When the (100) surface of WMo (space group Cmmm) (6.3 Å film) is calculated with GGA-PBEsol, the mean distance to the nearest neighbour is 2.591 Å, the distance between the film's outermost nuclei is 4.407 Å and the shortest distance between two atoms is 2.584 Å.